Simulation summary

According to r2SCAN+rVV10, SnInYTe$_{3}$ (#156) has a shear modulus of 21 GPa and a Young's modulus of 53 GPa.
According to r2SCAN+U, Ni$_{4}$Na$_{3}$K$_{3}$O$_{8}$ (#1) has a shear modulus of 23 GPa and a Young's modulus of 58 GPa.
According to DFT (r2SCAN), TiSc$_{2}$N$_{3}$ (#164) has a shear modulus of 186 GPa and a Young's modulus of 444 GPa.
According to DFT (r2SCAN), WHo$_{6}$N$_{6}$F$_{6}$ (#148) has a shear modulus of 41 GPa and a Young's modulus of 109 GPa.
At the DFT (r2SCAN) level, InPdTiLi (#216) shows a shear modulus of 57 GPa and a Young's modulus of 146 GPa.
At the r2SCAN+U level, Mn$_{2}$SrO$_{3}$ (#164) shows a shear modulus of 51 GPa and a Young's modulus of 136 GPa.
According to DFT (r2SCAN), pseudobrookite Ti$_{2}$MgO$_{5}$ has a shear modulus of 79 GPa and a Young's modulus of 207 GPa. As measured, it has a Young's modulus of 250 GPa (298 K).
At the DFT (PBEsol) level, AlZr$_{3}$C$_{3}$ (#194) shows a shear modulus of 115 GPa and a Young's modulus of 287 GPa.
According to DFT (r2SCAN), Au$_{4}$W$_{2}$Ta$_{3}$Mg$_{3}$ (#123) has a shear modulus of 52 GPa and a Young's modulus of 138 GPa.
At the DFT (r2SCAN) level, Zr8Ta3SbO26 (C2) shows a shear modulus of 99 GPa and a Young's modulus of 255 GPa.
At the r2SCAN+rVV10 level, SnNa$_{2}$Cl$_{4}$ (#42) shows a shear modulus of 9 GPa and a Young's modulus of 24 GPa.
At the DFT (r2SCAN) level, Be$_{13}$Pt$_{3}$LuLi (#156) shows a shear modulus of 125 GPa and a Young's modulus of 292 GPa.
At the r2SCAN+rVV10 level, SnIn$_{2}$MgP$_{4}$ (#121) shows a shear modulus of 31 GPa and a Young's modulus of 81 GPa.
According to DFT (r2SCAN), V$_{2}$MgN$_{3}$ (#194) has a shear modulus of 198 GPa and a Young's modulus of 477 GPa.
According to DFT (r2SCAN), InO (#58) has a shear modulus of 18 GPa and a Young's modulus of 40 GPa.
At the DFT (r2SCAN) level, Ta$_{6}$Cs$_{8}$O$_{19}$ (#87) shows a shear modulus of 9 GPa and a Young's modulus of 23 GPa.
According to DFT (r2SCAN), TiAlScBeO$_{6}$ (#33) has a shear modulus of 77 GPa and a Young's modulus of 201 GPa.
At the DFT (r2SCAN) level, AlHf$_{3}$N (#63) shows a shear modulus of 108 GPa and a Young's modulus of 264 GPa. Experiment gives AlHf3N (phase not stated) a shear modulus of 100 GPa (ceramic) and a Young's modulus of 246 GPa (ceramic).
According to DFT (r2SCAN), IrP$_{2}$ (#61) has a shear modulus of 146 GPa and a Young's modulus of 355 GPa.
According to DFT (r2SCAN), TaTiLaSrO$_{4}$N$_{2}$ (#1) has a shear modulus of 98 GPa and a Young's modulus of 245 GPa.
According to DFT (r2SCAN), SrBaF$_{4}$ (#123) has a shear modulus of 30 GPa and a Young's modulus of 78 GPa.
At the DFT (r2SCAN) level, BaLa2Th(BO3)4 (P-1) shows a shear modulus of 38 GPa and a Young's modulus of 101 GPa.
According to r2SCAN+rVV10, GeSiSe$_{4}$ (#82) has a shear modulus of 16 GPa and a Young's modulus of 40 GPa.
At the DFT (r2SCAN) level, Ta4Os2C (Fd-3m) shows a shear modulus of 117 GPa and a Young's modulus of 310 GPa.